Calculated properties

Nb2WS5Se in Cm, sheet, 1 layer
functional: vdW-DF
remark: doubtful: it includes the strain energy of another functional's geometry
E_form: -0.98 eV per atom

GeO2 in Pna21, No. 33
functional: r2SCAN meta-GGA
E_form: -1.75 eV per atom
lab value: GeO2 (phase not stated): formation enthalpy -580 kJ/mol (298 K)